DFT-PBEsol gives a Mg_In center in L21 HoAg2In (1/8 substitution) (remark: doubtful: the cells may be in different spin or electronic states, so their differences needn't come from the stated change) an average DOS within approximately ±0.4 eV of the Fermi level of 1.475 states/eV per atom and a spin polarisation near the Fermi level of -69.29 %.

DFT-HSE06 gives a Sn_Mg center (next to 3 Mg, 3 Pd and 1 Zn) in trigonal Mg6Pd2Zn (P-3m1) (1/24 substitution) an average DOS within approximately ±0.4 eV of the Fermi level of 0.258 states/eV per atom.

HSE12s gives La2Pd4GeAs3 (P-4m2) an average DOS within approximately ±0.4 eV of the Fermi level of 0.341 states/eV per atom.

MS0 predicts that PdSe2 (Pa-3) has an average DOS within approximately ±0.4 eV of the Fermi level of 0.547 states/eV per atom.

DFT-r2SCAN predicts that a neutral N_i center in tetragonal MgRh4Ge6 (I-42m) (supercell size: 33 atoms) has an average DOS within approximately ±0.4 eV of the Fermi level of 0.212 states/eV per atom.

optPBE-vdW predicts that a neutral C_i center in tetragonal HfRhNi2 (P4/mmm) (supercell size: 32 atoms) has an average DOS within approximately ±0.4 eV of the Fermi level of 0.595 states/eV per atom, a total spin magnetic moment of the cell of 0.000 μ_B and a maximum local spin moment of 0.000 μ_B.

r2SCAN+SOC gives a Pb_Bi center (4-fold site) in orthorhombic Ba2Pd4SbBi3 (C222) (1/9 substitution) an average DOS within approximately ±0.4 eV of the Fermi level of 0.514 states/eV per atom.

DFT-PBEsol predicts that a neutral Al_Au center in hexagonal HfAuAl (P-6m2) (supercell size: 36 atoms) has an average DOS within approximately ±0.4 eV of the Fermi level of 0.480 states/eV per atom.

r2SCAN+D3(BJ)-ATM gives a neutral V_C center in orthorhombic Sc4CSe3 (Cmmm) (supercell size: 32 atoms) an average DOS within approximately ±0.4 eV of the Fermi level of 0.401 states/eV per atom.

DFT-r2SCAN predicts that orthorhombic BaSrLa2Ni2O8 (Amm2) has an average DOS within approximately ±0.4 eV of the Fermi level of 0.161 states/eV per atom.

LDA (VWN) predicts that Al substituting for Sn in A15 Mo3Sn (Pm-3n) (1 in 8) has an average DOS within approximately ±0.4 eV of the Fermi level of 0.576 states/eV per atom.

DFT-PBEsol gives a Mo_Fe center in rhombohedral CuFeSb (R-3m) (1/8 substitution) an average DOS within approximately ±0.4 eV of the Fermi level of 0.785 states/eV per atom, a spin polarisation near the Fermi level of -29.47 %, a total spin magnetic moment of the cell of 12.12 μ_B and a maximum local spin moment of 1.846 μ_B.

HSE12s gives a substitutional vanadium dopant in copper (12.5% V doping) an average DOS within approximately ±0.4 eV of the Fermi level of 0.275 states/eV per atom, a spin polarisation near the Fermi level of -10.28 %, a total spin magnetic moment of the cell of 2.898 μ_B and a maximum local spin moment of 2.529 μ_B.

r2SCAN+D3(BJ)-ATM gives a neutral Cu_Rh center in orthorhombic RhCu2Al4 (Cmmm) (supercell size: 42 atoms) an average DOS within approximately ±0.4 eV of the Fermi level of 0.207 states/eV per atom.

DFT-PBEsol predicts that a Li_Cu center (next to 2 Cr and 10 Cu) in cubic CrCu7 (Fm-3m) (1/28 substitution) has an average DOS within approximately ±0.4 eV of the Fermi level of 0.388 states/eV per atom, a spin polarisation near the Fermi level of 0.31 %, a total spin magnetic moment of the cell of 15.93 μ_B and a maximum local spin moment of 3.276 μ_B.

DFT-PBEsol gives a neutral V_La center (site 2 of 5) in tetragonal La14InSn (P4/mmm) (supercell size: 32 atoms) an average DOS within approximately ±0.4 eV of the Fermi level of 1.369 states/eV per atom.

DFT-PBEsol gives a neutral Au-on-Ag antisite (site 7 of 8) in AuAg8In3 (P3m1) (48-atom cell) (remark: doubtful) an average DOS within approximately ±0.4 eV of the Fermi level of 0.244 states/eV per atom.

DFT-HSE06 gives a neutral V_Hf center in tetragonal HfPtPd2 (P4/mmm) (supercell size: 32 atoms) an average DOS within approximately ±0.4 eV of the Fermi level of 0.334 states/eV per atom.

DFT-r2SCAN predicts that a Pb_Si center in trigonal diiron silicide (P-3m1) (1/12 substitution) (remark: doubtful) has an average DOS within approximately ±0.4 eV of the Fermi level of 0.559 states/eV per atom, a spin polarisation near the Fermi level of -6.18 %, a total spin magnetic moment of the cell of 38.22 μ_B and a maximum local spin moment of 2.781 μ_B.

DFT-HSE06 predicts that orthorhombic Pd3Cu5 (Cmmm) has an average DOS within approximately ±0.4 eV of the Fermi level of 0.245 states/eV per atom.

DFT (LDA) predicts that Ga substituting for Ge (site 1 of 3) in Pt2Ni12Ge7 (P-6) (1 in 14) has an average DOS within approximately ±0.4 eV of the Fermi level of 0.530 states/eV per atom.

r2SCAN+SOC gives orthorhombic Y5AgZn2 (Fmmm) an average DOS within approximately ±0.4 eV of the Fermi level of 1.040 states/eV per atom.

DFT-PBEsol predicts that a N_C center (next to 3 Hf and 3 W) in trigonal HfWNbC3 (P3m1) (8.33% N doping) has an average DOS within approximately ±0.4 eV of the Fermi level of 0.322 states/eV per atom.

DFT-PBEsol gives tetragonal Sr2MgPd4Si3 (P-4m2) an average DOS within approximately ±0.4 eV of the Fermi level of 0.521 states/eV per atom.